DFT results

bare (10-10) β-Si3N4, N atom (bonded to 2 C and Si, and to Si of the surface) of intact adsorbed SiMe3(NMe2), coverage 0.76 per nm²
functional: HSE06 ΔSCF on r2SCAN+rVV10 geometries
remark: its lab check passed, but had no case like this; a bond of the surface opens
BE(N 1s) relative to E_vac of the surface prior to adsorption (single-line experimental calibration): 406.62 eV
N 1s BE shift from the substrate signal: 3.03 eV